{"compound": "Hf4CuGa intermetallic", "space_group": "No. 124", "method": "r2SCAN meta-GGA", "spectral width of the hyperbolic regime [eV]": 0.00, "avg. Im ε_inter for λ from 800 to 2500 nm": 43}